{"compound": "h-BN", "space_group": "P63/mmc", "system": "Al on B's site next to B on N's site, at the measured lattice, charge +3, spin 1/2, about Cs symmetry, nucleus: B with 3 N at 1.56 to 1.57 Å and 1 Al at 2.13 Å, part of the defect and with the most spin", "method": "r2SCAN on HSE06 geometries", "CQ(¹¹B) [MHz]": -0.20, "Voronoi spin population of the atom [electrons]": 0.499}